First-principles data

The point defect Ge_In in AgIn2SbTe2 (Cm) (substitution level 1/12) was studied in PET-OMat-S (machine-learned potential), where its substitutional energy equals 0.95 eV. Within DFT-r2SCAN, Ti2VGe2 (P4/mbm) is found to have an average DOS within approximately ±0.4 eV of the Fermi level of 0.598 states/eV per atom. the (001) BaIrIn2 surface (Cmcm) (film thickness 12.1 Å) was studied in DFT-r2SCAN, where its surface energy γ equals 0.81 J m-2. Within r2SCAN+SOC, the (010) surface of Ag2AlTe3 (Cc) (19.9 Å film) is found to have a computed electronic band gap of 0.00 eV. The neutral point defect V_La (site 1 of 2) in SrLa2ZrO6 (R3) (70-atom supercell, elemental reference states) was studied in DFT-PBEsol, where its energy of formation equals 11.97 eV. Within r2SCAN+D3(BJ), a neutral vanadium-on-Hf antisite defect in Hf2TiV2Se10 (P-3m1) (45-atom supercell, elemental reference states) (remark: doubtful: it includes the strain energy of another functional's geometry) is found to have an energy of formation of 2.37 eV. LiGaS2 (I-42d) was studied in DFT-PBEsol, where its calculated density equals 2.909 g/cm3 and its cell parameter a equals 5.591 Å. Measurements on LiGaS2 (Pna21) find a density of 2.94 g/cm³ (calculated X-ray density). The neutral point defect V_Ca in Ca6InO8 (Fm-3m) (30-atom supercell, elemental reference states) was studied in DFT-HSE06 (remark: doubtful: it includes the strain energy of another functional's geometry), where its energy of formation equals 10.64 eV. The (001) surface of FeAlGe (P4/nmm) (5.5 Å film) was studied in rev-vdW-DF2, where its E_vac − EF equals 4.25 eV. La3P2 (R-3m) was studied in PET-OMAD-S (machine-learned potential), where its lowest Γ-point phonon frequency excluding acoustic modes (imaginary reported as negative) equals 53.10 cm^-1. Within PET-MAD-S 1.6 (machine-learned potential), the (11-20) TiNbCAs surface (P-6m2) (film thickness 4.9 Å) is found to have a surface energy γ of 2.39 J m-2. Mn7As4 (P-6m2) was studied in DFT-r2SCAN, where its mean atomic volume equals 14.9 Å3/atom.